{"compound": "CaGa", "space_group": "Cmcm, no. 63", "method": "r²SCAN", "net magnetic moment μ [μB per atom]": 0.00}
{"compound": "RuCu3Si8P12", "space_group": "P1, no. 1", "method": "r²SCAN", "net magnetic moment μ [μB per atom]": 0.00}
{"compound": "TiV2O7", "space_group": "Pa-3", "method": "r2SCANh", "net magnetic moment μ [μB per atom]": 0.00}
{"compound": "Ho5BTe4", "space_group": "C2/m, no. 12", "method": "r²SCAN", "remark": "4f moments left out", "net magnetic moment μ [μB per atom]": 0.00}
{"compound": "Ti13In3", "space_group": "P-6m2, no. 187", "method": "r²SCAN", "remark": "the magnetic order is undecided", "net magnetic moment μ [μB per atom]": 0.01}
{"compound": "Ga2GeS", "space_group": "I-42d, no. 122", "method": "r2SCAN+rVV10", "net magnetic moment μ [μB per atom]": 0.00}
{"compound": "CoMoTeO6", "space_group": "P21212, no. 18", "method": "r2SCAN+U+rVV10", "net magnetic moment μ [μB per atom]": 0.00}
{"compound": "Cs2Pb2Te3", "space_group": "C2/c, no. 15", "method": "r2SCAN+rVV10", "net magnetic moment μ [μB per atom]": 0.00}
{"compound": "YIn23Al8P32", "space_group": "P-42m", "method": "r2SCANh", "net magnetic moment μ [μB per atom]": 0.00}
{"compound": "CaIn2O4", "space_group": "P-6", "method": "HSE", "net magnetic moment μ [μB per atom]": 0.00}
{"compound": "Mn7InN2", "space_group": "Fm-3m", "method": "r²SCAN", "remark": "the magnetic order is undecided", "net magnetic moment μ [μB per atom]": 0.00}
{"compound": "Y16C7NS8", "space_group": "P-1", "method": "HSE", "net magnetic moment μ [μB per atom]": 0.00}
{"compound": "Ti3Re2In", "space_group": "P4/mmm, no. 123", "method": "r²SCAN", "net magnetic moment μ [μB per atom]": 0.00}
{"compound": "Fe4Ir", "space_group": "I4/m, no. 87", "method": "r²SCAN", "net magnetic moment μ [μB per atom]": 2.41}
{"compound": "Ca5Al2Bi6", "space_group": "Pbam, no. 55", "method": "r²SCAN", "net magnetic moment μ [μB per atom]": 0.00}
{"compound": "Li2TlBi", "space_group": "Fm-3m, no. 225", "method": "r2SCAN+rVV10", "net magnetic moment μ [μB per atom]": 0.00}
{"compound": "Nd3Pt4Zn4", "space_group": "Immm, no. 71", "method": "r²SCAN", "remark": "4f moments left out", "net magnetic moment μ [μB per atom]": 0.00}
{"compound": "Rb3In2Bi3", "space_group": "Cmcm", "method": "r2SCAN+rVV10", "net magnetic moment μ [μB per atom]": 0.00}
{"compound": "LaIn7Al24P32", "space_group": "P-43m", "method": "r2SCANh", "net magnetic moment μ [μB per atom]": 0.00}
{"compound": "TlCu3Se3", "space_group": "R-3, no. 148", "method": "r²SCAN", "net magnetic moment μ [μB per atom]": 0.00}
{"compound": "Sc4NiTe", "space_group": "Pnma, no. 62", "method": "r2SCAN+rVV10", "net magnetic moment μ [μB per atom]": 0.00}
{"compound": "Mg2WPd9", "space_group": "P4/mmm, no. 123", "method": "r²SCAN", "net magnetic moment μ [μB per atom]": 0.00}
{"compound": "Cu3NbTe2Se2", "space_group": "Cmm2, no. 35", "method": "r²SCAN", "net magnetic moment μ [μB per atom]": 0.00}
{"compound": "Ho2CuSi4O12", "space_group": "P-1", "method": "r²SCAN", "remark": "4f moments left out; the magnetic order is undecided", "net magnetic moment μ [μB per atom]": 0.05}
{"compound": "BaLu2Se4", "space_group": "Pnma, no. 62", "method": "r²SCAN", "net magnetic moment μ [μB per atom]": 0.00}
{"compound": "Ca2SnBr6", "space_group": "R-3m, no. 166", "method": "r2SCAN+rVV10", "net magnetic moment μ [μB per atom]": 0.00}
{"compound": "TiTaNi6", "space_group": "P-6m2, no. 187", "method": "r²SCAN", "net magnetic moment μ [μB per atom]": 0.00}
{"compound": "Y2GaAs", "space_group": "Cmcm, no. 63", "method": "r2SCAN+rVV10", "net magnetic moment μ [μB per atom]": 0.00}
{"compound": "W2C", "space_group": "P-31m", "method": "GGA-PBEsol", "net magnetic moment μ [μB per atom]": 0.00}
{"compound": "Sr2Ga3Al", "space_group": "P-6m2", "method": "r²SCAN", "net magnetic moment μ [μB per atom]": 0.00}
{"compound": "CaZn7O8", "space_group": "P3m1, no. 156", "method": "r²SCAN", "net magnetic moment μ [μB per atom]": 0.00}
{"compound": "AgTi8O12(SO4)7", "space_group": "P1, no. 1", "method": "r²SCAN", "net magnetic moment μ [μB per atom]": 0.00}